hexagonal SnTi<sub>2</sub> in P6<sub>3</sub>/mmc, #194 by optB88-vdW => mean density of states in a window of roughly ±0.4 eV centred on E<sub>F</sub> 0.939 states/eV per atom
MgIn2VO6 in R3, neutral O vacancy (4-fold site), 40-atom cell by PBEsol => mean density of states in a window of roughly ±0.4 eV centred on E<sub>F</sub> 0.313 states/eV per atom, spin polarization around the Fermi energy 95.78 %, total spin magnetic moment of the cell 4 Bohr magnetons, max. atomic spin moment m<sub>s</sub> 0.916 Bohr magnetons
rhombohedral As<sub>3</sub>GeTe<sub>3</sub>Y<sub>8</sub> in R-3m, #166, neutral C at an interstitial site (C<sub>i</sub>), 30-atom cell by r2SCAN => mean density of states in a window of roughly ±0.4 eV centred on E<sub>F</sub> 0.311 states/eV per atom
LaCe3Co2Ni2N2 in Fmmm by PBEsol => mean density of states in a window of roughly ±0.4 eV centred on E<sub>F</sub> 2.400 states/eV per atom, spin polarization around the Fermi energy 20.86 %, max. atomic spin moment m<sub>s</sub> 0.500 Bohr magnetons, energy relative to the composition-weighted average of La<sub>2</sub>CoNiN and Ce<sub>2</sub>CoNiN in their P4/mmm forms 14.52 meV per atom
cubic CuGaZr in F-43m, #216, neutral Zr vacancy (V<sub>Zr</sub>), 48-atom cell by LDA => mean density of states in a window of roughly ±0.4 eV centred on E<sub>F</sub> 0.497 states/eV per atom
hexagonal Al<sub>5</sub>Ba<sub>5</sub>In in P-6m2, #187, neutral H at an interstitial site (H<sub>i</sub>), 33-atom cell by HISS => mean density of states in a window of roughly ±0.4 eV centred on E<sub>F</sub> 0.482 states/eV per atom
α-SnO in P4/nmm by HSE06+D3(BJ) => mean density of states in a window of roughly ±0.4 eV centred on E<sub>F</sub> 0.032 states/eV per atom
tetragonal Nb<sub>3</sub>Si<sub>2</sub> in P4/mbm, #127, Ir atom occupying a Nb lattice site (Ir<sub>Nb</sub>) (6-fold site), 8.33% Ir by PBEsol (remark: doubtful: the average over energy may be far from the value at the Fermi level itself, and can even change the other way) => mean density of states in a window of roughly ±0.4 eV centred on E<sub>F</sub> 0.592 states/eV per atom
hexagonal GeHf<sub>2</sub>Sb in P6<sub>3</sub>/mmc, #194, neutral antisite Ge on the Hf sublattice (Ge<sub>Hf</sub>), 32-atom cell by TM => mean density of states in a window of roughly ±0.4 eV centred on E<sub>F</sub> 0.457 states/eV per atom
Mg2RuSn in P63/mmc by LDA (remark: doubtful: the average over energy may be far from the value at the Fermi level itself, and can even change the other way) => mean density of states in a window of roughly ±0.4 eV centred on E<sub>F</sub> 0.605 states/eV per atom
La3Se4 in I-43d by PBEsol => mean density of states in a window of roughly ±0.4 eV centred on E<sub>F</sub> 0.691 states/eV per atom
D019 Fe<sub>3</sub>Ge, Mn atom occupying a Ge lattice site (Mn<sub>Ge</sub>), 1 in 6 by BEEF-vdW (remark: doubtful) => mean density of states in a window of roughly ±0.4 eV centred on E<sub>F</sub> 0.805 states/eV per atom, spin polarization around the Fermi energy -14.78 %, total spin magnetic moment of the cell 33 Bohr magnetons, max. atomic spin moment m<sub>s</sub> 3.056 Bohr magnetons
trigonal AlCuPt in P-3m1, #164, neutral Al vacancy (V<sub>Al</sub>), 36-atom cell by PBEsol => mean density of states in a window of roughly ±0.4 eV centred on E<sub>F</sub> 0.355 states/eV per atom
PdNi2Ge4 in R-3m, Pt substituting for Ni, 1 in 8 by HSE06 => mean density of states in a window of roughly ±0.4 eV centred on E<sub>F</sub> 0.270 states/eV per atom
LaPd2Al3 in P6/mmm, neutral Pd-on-Al antisite, 36-atom cell by PBEsol => mean density of states in a window of roughly ±0.4 eV centred on E<sub>F</sub> 0.523 states/eV per atom
monoclinic Hf<sub>5</sub>Ir<sub>6</sub>Mg in C2/m, #12, Ru atom occupying an Ir lattice site (Ru<sub>Ir</sub>) (next to 6 Hf, 4 Ir and 2 Mg), 1 in 12 by r²SCAN+rVV10 => mean density of states in a window of roughly ±0.4 eV centred on E<sub>F</sub> 0.482 states/eV per atom